First-principles data

r2SCAN+rVV10 run on ZrO(CO3) (P21/m) finished: density = 3.87 g/cm³, energy above competing phases = 55 meV/atom, cohesive energy = 6.72 eV/atom
r²SCAN run on TiGeRuO6 (P-1) finished: density = 5.79 g/cm³, energy above competing phases = 11 meV/atom, cohesive energy = 5.65 eV/atom